First-principles data

We ran LAK on CdPb₂SSe₂ [I4mm, No. 107] (remark: doubtful: it includes the strain energy of another functional's geometry) and found that its formation energy is -0.67 eV per atom.
When Al₂In₃As₅ [R3m, No. 160] is calculated with PBEsol, the formation energy is -0.27 eV per atom.
We ran PBEsol on AgInAl5 [P4/mmm] and found that its formation energy is 0.11 eV per atom.
We ran BEEF-vdW on hafnium germanate [Cmmm, No. 65] and found that its formation energy is -2.54 eV per atom.
When Ti3CoBi [P21/m] is calculated with r2SCAN, the formation energy is -0.21 eV per atom.
When Cu₃AsS₄ [Pc, No. 7] is calculated with PET-OMAD-S (machine-learned potential), the formation energy is -0.19 eV per atom. Measurements on Cu3AsS4 (phase not stated) find a formation enthalpy of -172.2 kJ/mol (298 K, EMF).
When Zn₂Pb₂SeTe₃ [P4̄m2, No. 115] is calculated with MACE-MPA-0 (machine-learned potential), the formation energy is -0.35 eV per atom.
We ran PBEsol on RaRbF₆ [P3̄, No. 147] and found that its formation energy is -2.04 eV per atom.
When Mg2Ga [P-62m] is calculated with r²SCAN+rVV10 (remark: doubtful: it includes the strain energy of another functional's geometry), the formation energy is -0.15 eV per atom. In experiments on Mg2Ga (P-62c), the formation enthalpy is -35.1 kJ/mol (referred to solid Mg and solid Ga).
We ran PBEsol on LaYNa₂Te₄ [P2/m, No. 10] and found that its formation energy is -1.33 eV per atom.
We ran WC on Co₄NbLa [F4̄3m, No. 216] (remark: doubtful: it includes the strain energy of another functional's geometry) and found that its formation energy is 0.09 eV per atom.
We ran rev-vdW-DF2 on ZrPt2S6 [C2/m] and found that its formation energy is -0.84 eV per atom.